Simulation summary

Crystal, Symmetry, System, Functional, Remark, Result, experiment
AgTaO3 (silver tantalum oxide), #167, "neutral Ag-on-Ta antisite defect (AgTa), 30-atom simulation cell", HSE06@PBE, -, calculated largest energy gap near the Fermi level 2.243 eV; calculated E_LUMO − E_HOMO 0.781 eV, -
CeTe (cerium telluride), #225, -, RPBE, -, net spin moment 0.49 μB/atom, -
alpha-quartz SiO2, #154, "(0001) surface, d_slab = 16.3 Å", PBE+D3(BJ), -, valence band maximum below the vacuum level 8.12 eV, SiO2 (amorphous): ionisation energy 9.4 eV
AuIn2 intermetallic, #129, "(100) surface, d_slab = 3.5 Å", PBEsol, doubtful: it includes the strain energy of another functional's geometry, surface energy γ 0.72 J/m^2, -
WMo3N4 (tungsten molybdenum nitride), #164, -, PBE, -, unit-cell parameter a 2.858 Å; length of lattice vector c 11.47 Å, -
SiGeO4, #65, "(100) surface, d_slab = 12.3 Å", PBE, -, valence band maximum below the vacuum level 8.03 eV, -
CoF2 (cobalt fluoride), #136, "Cu at the Co position (CuCo), -1.6% (001) epitaxial strain, dopant fraction 1/8", PBEsol, -, unit-cell parameter a 4.542 Å; length of lattice vector c 3.243 Å; mean distance between the dopant and its 6 nearest neighbours 2.076 Å; atomic volume change ΔΩ/Ω_0 0.176 %, -
L12 Ag3Au, Pm-3m, "(111) surface, 7.2 Å film", PET-OMAD-S (machine-learned potential), -, surface energy γ 1.01 J/m^2, -
Nb2CN, #164, "neutral C-site vacancy (VC), +2% biaxial (0001) strain, 36-atom supercell, elemental reference states", LDA, doubtful: it includes the strain energy of another functional's geometry, defect formation energy 1.23 eV, -
HfZrSi2 (hafnium zirconium silicide), #26, "(010) surface, d_slab = 10.5 Å", r2SCAN, -, D(E) averaged from about 0.2 eV below to about 0.2 eV above E_F 0.583 states/eV per atom, -
2H-SiC, -, "(11-20) surface, 9.2 Å thick hydrogen-passivated film", PBEsol, -, calculated lowest direct band-gap energy E_dir 2.682 eV, "bulk SiC (3C, F-43m): smallest direct gap 6.0 eV (298 K)"
TiCoNi2Al2 intermetallic, #38, "(010) surface, d_slab = 6.2 Å", PBEsol, -, ⟨d_NN⟩ 2.431 Å; slab thickness d between the centres of the outermost atoms 4.356 Å; minimum distance between any two atoms 2.362 Å, -
InAlPAs, #160, "(11-20) surface, d_slab = 10.3 Å", PBE, -, E_vac − E_CBM 4.24 eV, -
ScPb2TaO6 (scandium lead tantalum oxide), #38, "neutral O interstitial (O_i), 30-atom supercell, referenced to the pure elements", PBEsol, -, defect formation energy 0.73 eV, -
Fe3Ga intermetallic, -, "film, in (110) orientation,, around 8 Å in thickness", PBEsol, -, work function Φ 4.81 eV, -
YScIn2N4 (yttrium scandium indium nitride), #25, "neutral N-site vacancy (VN) (site 3 of 4), 32-atom simulation cell", PBEsol, -, calculated largest energy gap near the Fermi level 1.094 eV; calculated E_LUMO − E_HOMO 0.000 eV, -
LiSn2As2 (lithium tin arsenide), -, "film, in (11-20) orientation,, roughly 8 Å in thickness, outermost Sn sites occupied by Zn", PBEsol, -, E_vac − E_CBM 4.44 eV, -
Hf2CO, #166, "(10-10) surface, d_slab = 4.7 Å", PBE, -, work function Φ 3.41 eV, -
W, -, "neutral lattice vacancy (VW), 32-atom supercell, referenced to the pure elements", GFN1-xTB (tight binding), -, defect formation energy 1.00 eV, W (Im-3m): vacancy formation energy 4 eV (positron annihilation)
GaSb (gallium antimonide), -, "(110) surface, d_slab = 4.3 Å", LDA, -, valence band maximum below the vacuum level 4.98 eV, "ionisation energy 4.76 eV (single crystal, (110) face, photoelectric threshold)"
NbSiAs, #129, "(100) surface, d_slab = 6.9 Å", PBEsol, -, work function Φ 4.54 eV, -
LiNbO3-type LiTaO3, -, "Ti at the Ta position (TiTa), 1/8 substitution", PBEsol, -, total spin moment m_s of the cell 1 μB; maximum spin magnetic moment on a single atom 0.115 μB, -
face-centered cubic Co, -, "(111) surface, d_slab = 12.2 Å", WC, -, D(E) averaged from about 0.2 eV below to about 0.2 eV above E_F 0.971 states/eV per atom; spin polarization ratio near the Fermi energy -67.51 %; maximum spin magnetic moment on a single atom 1.755 μB, -
ZrTiSi4 (zirconium titanium silicide), #22, "neutral C interstitial (C_i), 36-atom supercell, referenced to the pure elements", RPBE, doubtful: it includes the strain energy of another functional's geometry, defect formation energy 1.72 eV, -